transition-state theory on optB88-vdW//r²SCAN+rVV10 predicts that H2 adsorbed on methylated amorphous SiO2 (a model of SiOCH), with 2.8 Si-CH3 and 1.4 OH per nm², carrying the product of O-H* + Ru(PhEt)(Et-chd) → O-Ru(PhEt)(Et-chd·H)* (1.45 nm² cell) (remark: not checked against measurements; one patch of a glass that a learned potential made; the slab may have a lower form) has a lg(k_des/s⁻¹), molecular desorption, T = 150 °C of 11.7, a lg(k_des/s⁻¹), molecular desorption, T = 250 °C of 11.7, a lg(k_des/s⁻¹), molecular desorption, T = 350 °C of 11.7 and a lg(k_des/s⁻¹), molecular desorption, T = 450 °C of 11.7.